Computed values

monoclinic C11H13BrN2O in P2_1 | r2SCAN+rVV10 | C 2p PDOS per atom integrated over occupied states 2.8 | barycentre of the filled part of the C 2p band referenced to the valence band edge E_v -4.84 eV | H 1s PDOS per atom integrated over occupied states 0.7 | barycentre of the filled part of the H 1s band referenced to the valence band edge E_v -5.80 eV | O 2p PDOS per atom integrated over occupied states 4.7 | barycentre of the filled part of the O 2p band referenced to the valence band edge E_v -2.98 eV
tetragonal La3Ni4P4O2 in I4/mmm | DFT-r2SCAN | P 3p PDOS per atom integrated over occupied states 3.7 | occupied P 3p band center relative to the Fermi level -4.08 eV | O 2p PDOS per atom integrated over occupied states 4.6 | occupied O 2p band center relative to the Fermi level -3.72 eV
Li3LaTe3 in R-3 | r2SCAN+rVV10 | La 5d PDOS per atom integrated over occupied states 1.9 | La 4f PDOS per atom integrated over occupied states 0.2 | barycentre of the filled part of the La 4f band referenced to the valence band edge E_v -0.78 eV | Te 5s PDOS per atom integrated over occupied states 1.7 | barycentre of the filled part of the Te 5s band referenced to the valence band edge E_v -9.77 eV | Te 5p PDOS per atom integrated over occupied states 5.0
hexagonal PuAgSn in P6_3/mmc | DFT-r2SCAN | Sn 5s PDOS per atom integrated over occupied states 1.3 | occupied Sn 5s band center relative to the Fermi level -7.52 eV | Sn 5p PDOS per atom integrated over occupied states 2.8 | occupied Sn 5p band center relative to the Fermi level -2.36 eV
tetragonal Ta4GaGe in P4/mcc | DFT-r2SCAN | Ta 5d PDOS per atom integrated over occupied states 4.0 | occupied Ta 5d band center relative to the Fermi level -2.42 eV | Ga 4s PDOS per atom integrated over occupied states 1.0 | occupied Ga 4s band center relative to the Fermi level -7.91 eV | Ga 4p PDOS per atom integrated over occupied states 2.5 | occupied Ga 4p band center relative to the Fermi level -3.74 eV
monoclinic Zr2Cr2Si2C in C2/m | DFT-r2SCAN | Zr 4d PDOS per atom integrated over occupied states 3.0 | occupied Zr 4d band center relative to the Fermi level -2.73 eV | Cr 3d PDOS per atom integrated over occupied states 5.2 | occupied Cr 3d band center relative to the Fermi level -2.43 eV | Si 3p PDOS per atom integrated over occupied states 3.0 | occupied Si 3p band center relative to the Fermi level -3.69 eV
tetragonal La2MgAu3Ga4 in P-4m2 | DFT-r2SCAN | La 5d PDOS per atom integrated over occupied states 2.1 | occupied La 5d band center relative to the Fermi level -2.26 eV | La 4f PDOS per atom integrated over occupied states 0.2 | occupied La 4f band center relative to the Fermi level -1.70 eV | Au 5d PDOS per atom integrated over occupied states 9.5 | occupied Au 5d band center relative to the Fermi level -5.14 eV
Fe5(TeO3)6Cl2 in P1 | r2SCAN+U+rVV10 | Cl 3p PDOS per atom integrated over occupied states 5.6 | barycentre of the filled part of the Cl 3p band referenced to the valence band edge E_v -2.69 eV | O 2p PDOS per atom integrated over occupied states 5.1 | barycentre of the filled part of the O 2p band referenced to the valence band edge E_v -4.29 eV
orthorhombic La2RhIrSn4 in Amm2 | DFT-r2SCAN | La 5d PDOS per atom integrated over occupied states 2.1 | occupied La 5d band center relative to the Fermi level -2.20 eV | La 4f PDOS per atom integrated over occupied states 0.2 | occupied La 4f band center relative to the Fermi level -1.54 eV | Rh 4d PDOS per atom integrated over occupied states 8.5 | occupied Rh 4d band center relative to the Fermi level -2.44 eV
orthorhombic La4SnSbO in Cmcm | r2SCAN+rVV10 | La 5d PDOS per atom integrated over occupied states 1.9 | occupied La 5d band center relative to the Fermi level -2.05 eV | La 4f PDOS per atom integrated over occupied states 0.2 | occupied La 4f band center relative to the Fermi level -2.09 eV | Sn 5s PDOS per atom integrated over occupied states 1.3 | occupied Sn 5s band center relative to the Fermi level -6.95 eV
C13H14AgClN2O4S2 in P-1 | r2SCAN+rVV10 | Cl 3p PDOS per atom integrated over occupied states 1.4 | barycentre of the filled part of the Cl 3p band referenced to the valence band edge E_v -8.44 eV
orthorhombic TiIrCu in Cmcm | DFT-r2SCAN | Ti 3d PDOS per atom integrated over occupied states 2.8 | occupied Ti 3d band center relative to the Fermi level -2.30 eV | Ir 5d PDOS per atom integrated over occupied states 8.1 | occupied Ir 5d band center relative to the Fermi level -3.12 eV | Cu 3d PDOS per atom integrated over occupied states 9.7 | occupied Cu 3d band center relative to the Fermi level -3.10 eV